Calculated properties

DFT (PBE) gives In2Al4N5Sb (P3m1) a density of states within about 0.4 eV of the Fermi energy of 0.113 states/eV per atom.
DFT-LDA gives Mo$_{3}$WSe$_{3}$Te$_{5}$ (#6) (+1.5% biaxial strain in the (001) plane) a density of states within about 0.4 eV of the Fermi energy of 0.342 states/eV per atom.
DFT (PBE) gives WMoN2 (C2/m) a density of states within about 0.4 eV of the Fermi energy of 0.442 states/eV per atom.
rev-vdW-DF2 gives WNbSSe$_{3}$ (#156) a density of states within about 0.4 eV of the Fermi energy of 0.420 states/eV per atom.
DFT-LDA gives Nb2TiVO8 (Cm) (+0.75% uniaxial strain along [001]) a density of states within about 0.4 eV of the Fermi energy of 0.442 states/eV per atom, a spin polarization around the Fermi energy of 46.26 %, a largest on-site spin moment of 1.227 Bohr magnetons, an E$_{strain}$ of 0.365 meV per atom and a σ (uniaxial, tension positive) of 1.339 GPa.
DFT (PBE) predicts that V$_{2}$H (#141) (-1% biaxial strain in the (100) plane) has a density of states within about 0.4 eV of the Fermi energy of 0.697 states/eV per atom, an E$_{strain}$ of 2.383 meV per atom and a ⟨σ$_{∥}$⟩ (tension positive) of -3.656 GPa.
rSCAN predicts that NbTaN$_{2}$ (#156) has a density of states within about 0.4 eV of the Fermi energy of 0.168 states/eV per atom.
r2SCAN meta-GGA predicts that InS (#225) (on the lattice of GdS) has a density of states within about 0.4 eV of the Fermi energy of 0.403 states/eV per atom.
Experiment gives unstrained Zn3Mn (α) an ordered moment of 2.5 μB (for Mn, neutron diffraction). DFT-LDA gives Zn$_{3}$Mn (#123) (+0.8% biaxial strain in the (001) plane) a density of states within about 0.4 eV of the Fermi energy of 0.465 states/eV per atom and a largest on-site spin moment of 2.625 Bohr magnetons.
WC predicts that Al$_{3}$Ni$_{2}$Co (#123) (-1% biaxial strain in the (001) plane) has a density of states within about 0.4 eV of the Fermi energy of 0.506 states/eV per atom and a largest on-site spin moment of 0.001 Bohr magnetons.
DFT (PBEsol) predicts that Mo$_{2}$TiReTe$_{8}$ (#25) (+1.12% shear strain between [100] and [010]) has a density of states within about 0.4 eV of the Fermi energy of 0.584 states/eV per atom.
DFT (PBEsol) predicts that ZrNb5N6 (R32) (at 6 GPa) has a density of states within about 0.4 eV of the Fermi energy of 0.275 states/eV per atom.